formula  symmetry  system  method  remark  result
amorphous indium gallium zinc oxide with an atomic ratio of In:Ga:Zn = 1:4:1  -  In atom (bonded to 6 O; 2.67 Å from the defect) at interstitial H (charge +1; as a hydroxyl; nearest metals In at 2.5 Å, In at 2.7 Å, Ga at 3.0 Å, In at 3.2 Å and In at 3.3 Å)  HSE06 on r2SCAN geometries  such values missed their lab check, which had only other elements; a learned potential made the glass  quadrupole coupling constant C_Q of ¹¹⁵In -167 MHz
aqueous SiH3-SnH3 + HF2⁻ reaction (Si–Sn cleavage, SiGeSn cluster model)  -  associative attack at 1 molar etchant, with 3 more water molecules included explicitly  B3LYP-D4/C-PCM  this method missed its lab check  free-energy increase ΔG at 25 °C between the two states identified by ωB97M-V as setting the barrier 65.4 kJ/mol
Ta  Im-3m  jump of one solute Re atom into a neighboring Ta vacancy, 2.86 Å jump with fractional vector 0.5, 0.5, 0.5  RPBE + a wind-force scattering model  the same calculation in r2SCAN missed its lab check; its sign is often wrong in transition metals  electron-wind parameter K = ρZ_wind for I ∥ jump vector, counted negative when the wind drives the atom along the electron flow 104 μΩ cm
Ga-doped 3C-SiC (F-43m) with 3.12% of the C sites substituted (1.5×10²¹ cm⁻³)  -  periodic dopants in charge state q = 0, undoped lattice parameters from r2SCAN, w/o SOC  LAK on r2SCAN geometries  not checked against measurements; the valence band edge is ill-defined  theoretical mean energy of the lowest minority-spin impurity band in the gap (above the valence band edge) 0.94 eV; theoretical bottom of the lowest minority-spin impurity band in the gap (above the valence band edge) 0.78 eV; theoretical top of the lowest minority-spin impurity band in the gap (above the valence band edge) 1.41 eV; electron filling of the lowest-energy minority-spin impurity band in the bandgap 96 %; share on Ga of the lowest minority-spin impurity band in the gap 31 %; percentage of the lowest-energy minority-spin dopant-induced gap band residing on atoms next to gallium 28 %
titanium  P63/mmc  substitutional silver  r2SCAN  not checked against measurements  E_sol(Ag) vs. bulk Ag 0.33 eV
Ca adatom on a free-standing 1H-WS2 monolayer with two neighbouring V_S2 column vacancies, top and bottom S missing in each  -  transition state for permeation through the layer  r2SCAN+rVV10  -  deformation energy of the sheet 3.40 eV
CuI/θ-CuAl2(001) (Al-terminated)  -  -  RPBE//rev-vdW-DF2  the same calculation in rev-vdW-DF2 missed its lab check  adsorption energy, with more negative values meaning stronger binding -2.55 eV; ΔEf (vs. Cu(s), HI(g), H2(g)) -1.37 eV
a-SiO2 (4.1 OH/nm²)  -  reaction O-[C3H9Si]* + MoOCl4 → O-MoCl4(O[C3H9Si])* at a full inhibitor layer of (dimethylamino)trimethylsilane (bound by SiMe3(NMe2) + H* → SiC3H9* + C2H7N; 2.8 per nm²), in-plane cell area 1.45 nm², pressure of the gas 10 Pa  transition-state theory on rev-vdW-DF2//r2SCAN+rVV10  not checked against measurements; one patch of a glass that a learned potential made; the product can fall back, so it assumes a further step that takes 1 s; the slab has a lower form; with estimated vibrations  lg(r_net / s⁻¹) per site, competing pathways excluded, T = 250 °C -16.1; lg(r_net / s⁻¹) per site, competing pathways excluded, T = 400 °C -14.6; lg(r_net / s⁻¹) per site, competing pathways excluded, T = 550 °C -14.5
carbon  Fd-3m  substitutional beryllium, lowest-energy configuration for each charge state  DD-r2SCAN  -  P_min (q = -1, EF at VBM), lowest principal value of the elastic dipole tensor Pij (P > 0 for expansion) 7.0 eV; intermediate principal value of the elastic dipole tensor (positive = expansive) for charge state -1, Fermi level at the VBM 14.8 eV; P_max(q = -1, EF = E_VBM), largest eigenvalue of the elastic dipole tensor (positive = expansion) 14.8 eV
amorphous InGaZnO4 with no adsorbates or capping groups  -  etch step Br2(g) → Br (on 1 In and 1 Zn) + Br (on 1 O) (Br2 breaking its Br-Br bond), periodic slab with a lateral area of 1.16 nm²  HSE06-D3(BJ)//r2SCAN+rVV10  one patch of a glass that a learned potential made  theoretical gap between the highest occupied and lowest unoccupied levels of the thin slab before reaction, including surface states 2.99 eV; highest occupied level of the slab relative to the vacuum level before reaction -8.03 eV; vacuum-referenced lowest unoccupied eigenvalue of the slab prior to the step -5.04 eV; theoretical bandgap of the thin slab with surface states in the adsorbed-product configuration 2.85 eV
amorphous In-Ga-Zn oxide (In:Ga:Zn = 1:2:1)  -  O atom (bonded to 1 Ga and 3 Zn; 2.70 Å from the defect) at interstitial H (charge -1; as a hydroxyl; nearest metals Zn at 2.3 Å, Zn at 2.4 Å, Ga at 2.5 Å, In at 2.7 Å and In at 3.0 Å)  HSE06 on r2SCAN geometries  such values missed their lab check; a learned potential made the glass; metals trap two of the electrons, and in HSE06 such forms are almost never as stable as charge +1  ¹⁷O QCC (C_Q) 1.90 MHz
Mg at the Cu(111)/TiN(111) coincidence interface with Ti-terminated TiN  -  area per solute 0.66 nm², supercell with 4:3 surface cells, rotation angle 30°, in-plane strains in TiN of -2.4% and -2.4%  PBEsol  the same calculation in r2SCAN missed its lab check; an idealized interface, with no sites tried inside the TiN; the conductor would break within itself first  free-surface minus interface segregation energy per solute atom (Rice-Wang, negative = embrittling), with the solute on the Cu fracture surface -0.61 eV
[SiH(OH)(BH3)(SiH3)]⁻ + CH3C(O)OOH → [Si(OH)2(BH3)(SiH3)]⁻ + CH3COOH (in water)  -  1 M undissociated species in pure water, implicit solvent only  PBE0-D3(BJ)/SMD//B3LYP-D4  checked against only a few measurements  ΔG_rxn at 25 °C -426.0 kJ/mol
RhAl (CsCl prototype), Σ3 (112)[1-10] symmetric tilt grain boundary, Ti on Al site  -  solute at the Al site with the most free volume, 1 atom per 0.87 nm²  r2SCAN  not checked against measurements  segregation energy relative to a substitutional site in bulk RhAl (negative = favorable segregation) -0.22 eV
gaseous ZrH⁺  -  triplet, cation of: zirconium monohydride  r2SCAN-D4//ωB97X-D3(BJ)  the singlet is spin-contaminated, so the true gap is probably about twice this  ΔE_elec(singlet − triplet) 0.21 eV
Cu self-diffusion along the Σ27 (115)[1-10] symmetric tilt grain boundary in fcc Cu  -  -  r2SCAN  this method missed its lab check; may depend on the cell's width  change in diffusion activation energy from bulk to boundary (direction of lowest activation energy) -0.75 eV
monoclinic (P21/c) HfO2 with La on 6.25% of the cation sites and compensating vacancies on 1.56% of the O sites  -  clamped to the polar phase's (111) plane at +1% biaxial strain, in its own lowest orientation, one quasi-random Hf30La2O63 cell  LDA  not checked against measurements  mean static dielectric constant at fixed strain 19.1; clamped static out-of-plane κ for a long axis about 55° and a 2-fold axis about 55° to the film normal, the normal lying in the obtuse angle 20.1; ε∞ (mean) 5.16; lowest principal static dielectric constant at constant strain 16.8; intermediate principal static κ at fixed strain 19.6; largest principal low-frequency dielectric constant, clamped (fixed strain) 20.8
SiCl2CH2CHCH2(ads) → SiClCH2CHCH2(ads) + Cl(ads) on Ni-terminated δ-Ni2Si(100) (axes b < a < c)  -  -  rev-vdW-DF2  this method missed its lab check  forward barrier Ea,fwd, referenced to the adsorbed reactant 0.29 eV
rhenium  P63/mmc  glide on (0001) with slip vector 1/3[2-1-10]  RPBE on r2SCAN geometries  not checked against measurements  unstable stacking energy, atoms relaxed only perpendicular to the fault plane 1481 mJ/m²
gas-phase dissociation InMe2(OH2) → InMe2 + H2O  -  -  CCSD(T)//ωB97X-D3(BJ)  not checked against measurements  bond dissociation energy at 0 K 0.29 eV
Al(CH3CH(CH2)CH3)(Me-amd)* → Al(Me-amd)* + CH3CH(CH2)CH3* on the Al/Ir-terminated IrAl(110) surface  -  Me-amd: N,N'-dimethylacetamidinate  optB88-vdW//rev-vdW-DF2  the same calculation in rev-vdW-DF2 missed its lab check  forward barrier Ea,fwd, referenced to the adsorbed reactant 1.06 eV
clean TiN(100)  -  bis(ethylcyclopentadienyl)ruthenium adsorbed on a full inhibitor layer of methanethiol (bound by MeSH → CH3S* + ½ H2; 6.2 per nm²), lateral cell area: 1.78 nm²  transition-state theory on optB88-vdW//r2SCAN+rVV10  not checked against measurements; with estimated vibrations  kB T² d ln k_des/dT for molecular desorption at 250 °C 0.80 eV; log10 of the rate constant for non-dissociative desorption in s⁻¹ at 150 °C 8.7; log10 of the rate constant for non-dissociative desorption in s⁻¹ at 250 °C 10.6; log10 of the rate constant for non-dissociative desorption in s⁻¹ at 350 °C 11.8
the reaction NiCp(NO)* → Ni(cyclo[CCHCHCHCH])(NO)* + H* on Si-terminated NiSi2(111)  -  -  harmonic transition-state theory on rev-vdW-DF2  this method missed its lab check on barriers; the barrier may be too low, as DFT didn't follow the whole path  log10 of the forward rate constant in s⁻¹ at 200 °C 0.9; log10 of the forward rate constant in s⁻¹ at 300 °C 3.0; log10 of the forward rate constant in s⁻¹ at 400 °C 4.4; log10 kb (s⁻¹ per site, unit coverages) at 300 °C 0.5; log10 of the fraction of gas-phase collisions with the surface that lead to reaction at 300 °C -1.1
gaseous OsH  -  name: osmium monohydride  ωB97X-D3(BJ)  -  Hirshfeld charge of the osmium atom 0.06 e; Hirshfeld charge of the hydrogen atom -0.06 e; Hirshfeld spin population ρ_spin(Os) 3.00; Hirshfeld spin population ρ_spin(H) 0.01
gas-phase reaction Nb(NtBu)(NEt2)3 + H2O → Nb(NtBu)(NEt2)2(OH) + HNEt2  -  -  ωB97M-V//PBE0-D3(BJ)  not checked against measurements  reaction enthalpy at 298 K -51.4 kJ/mol; G(products) − G(reactants) at 298 K and 1 bar -64 kJ/mol; G(products) − G(reactants) at 500 K and 1 bar -75 kJ/mol; G(products) − G(reactants) at 700 K and 1 bar -86 kJ/mol
wurtzite AlN  P63mc  interstitial Ni, neutral, averaged over directions  HSE06 (partly with r2SCAN force constants) + T-matrix and Boltzmann transport  the same calculation in r2SCAN missed its lab check  κL at 300 K with 1 × 10¹⁷ defects/cm³ 339 W/m-K; κ_lat(300 K) at a defect concentration of 1×10¹⁸ cm⁻³ 330 W/m-K; lattice thermal conductivity κl (300 K, 1e19 defects/cm³) 279 W/m-K; lattice thermal conductivity at 300 K for a defect concentration of 1 × 10²⁰ cm⁻³ 153 W/m-K; lattice part of the thermal conductivity at 300 K with 1 × 10²¹ defects per cm³ 51.7 W/m-K
the gas-phase reaction Li(dmamp) → Li + dmamp  -  dmamp: 1-dimethylamino-2-methyl-2-propoxo  CCSD(T)//PBE0-D3(BJ)  not checked against measurements; the program warned about an electronic state  bond dissociation enthalpy at 298 K 429.2 kJ/mol
bond scission of adsorbed AlBr3 that gives AlBr2* and Br* on molybdenum (110)  -  -  harmonic transition-state theory on r2SCAN+rVV10//rev-vdW-DF2  the same calculation in rev-vdW-DF2 missed its lab check on barriers; the barrier may be too low, as DFT didn't follow the whole path; no saddle, as the path falls straight to the products; a reactant or product has no intact minimum  log10 kb (s⁻¹ per site, unit coverages) at 300 °C 8.7
OH-terminated a-MoO3 (4.1 OH/nm²) as a model for molybdenum native oxide  -  reaction [C2H5O]* + Hf(NMe2)4 → NMe2* + [C2H5O]Hf(NMe2)3 (Hf(NMe2)4 = tetrakis(dimethylamido)hafnium) at a full inhibitor layer of ethanol (bound by EtOH + OH* → C2H5O* + H2O; 3.4 per nm²), less one molecule per cell,, lateral cell area: 1.46 nm²  HSE06-D3(BJ)//r2SCAN+rVV10  not checked against measurements; its electronic state is in doubt; one patch of a glass that a learned potential made  energy of the adsorbed products relative to the separated reactants -2.04 eV; net reaction energy with reactants and products at infinite separation -0.80 eV
the gas-phase dissociative electron attachment e⁻ + BaCl2 → BaCl + Cl⁻  -  -  r2SCAN-D4//ωB97X-D3(BJ)  not checked against measurements  thermochemical threshold at 0 K 1.47 eV
wurtzite ZnO  -  (0001) film at -3% biaxial strain  r2SCAN+rVV10  -  mean Born effective charge of Zn, ⊥ c 2.04 e; mean c-axis Born effective charge of Zn 2.18 e; mean Born effective charge of O, ⊥ c -2.04 e; mean c-axis Born effective charge of O -2.18 e
boron nitride  F-43m  substitutional oxygen on the nitrogen site  DD-RSH-CAM  a lower state may be missing; this method missed its lab check  (+1/−1) charge transition level above the VBM 5.88 eV; (+1/−1) charge transition level below the CBM 0.67 eV